First-principles data

Q: What does PET-OMat-S (machine-learned potential) give for the Ba-Mg-In compound BaMgIn3 (I-4m2)?
A: The bulk modulus is 35 GPa.

Task: estimate the MACE-MPA-0 (machine-learned potential) result for barium vanadium nickel phosphide (BaVNiP2) (I-4m2).
Answer: bulk modulus 76 GPa

Q: What does r2SCAN+D3(BJ) give for BiSb3S2Se4 (Pm)?
A: The bulk modulus is 24 GPa.

Q: What does PBEsol give for the Ca-Zn-Al compound CaZn2Al2 (P4/nmm)?
A: The bulk modulus is 65 GPa.

Task: estimate the EAM (force field) result for the Ni-Co-Pd-Pt compound Ni4Co8PdPt3 (P3m1).
Answer: bulk modulus 184 GPa

Q: What does r²SCAN give for Mg2Zn3S2O3 (P1)?
A: The bulk modulus is 104 GPa.

Q: What does PBEsol give for rhodium silver telluride (RhAgTe4) (P2/m)?
A: The bulk modulus is 45 GPa.

Q: What does PBEsol give for Ba2Cu3Se2O2 (I4/mmm)?
A: The bulk modulus is 71 GPa.

Q: What does PET-OMat-S (machine-learned potential) give for the Sc-Ni-Ag compound Sc5NiAg4 (P4/mmm)?
A: The bulk modulus is 84 GPa.

Q: What does PBEsol give for zirconium titanium tantalum nitride (Zr3Ti2TaN6) (C2/m)?
A: The bulk modulus is 289 GPa.

Task: estimate the PET-OMAD-S (machine-learned potential) result for La2Ir2AlGa2 (Cm).
Answer: bulk modulus 102 GPa

Task: estimate the r²SCAN result for the Ru-Ni compound RuNi8 (I4/mmm).
Answer: bulk modulus 220 GPa

Q: What does MACE-MPA-0 (machine-learned potential) give for CaAu2GaAl (P4/nmm)?
A: The bulk modulus is 69 GPa.

Q: What does PBEsol give for the Y-Zn-Al compound YZn2Al2 (I4/mmm)?
A: The bulk modulus is 89 GPa.

Q: What does PET-OMat-S (machine-learned potential) give for Ta4InC3 (P63/mmc)?
A: The bulk modulus is 221 GPa.

Q: What does r²SCAN give for Ba3Sr3Ir3AlGa2 (Cm)?
A: The bulk modulus is 25 GPa.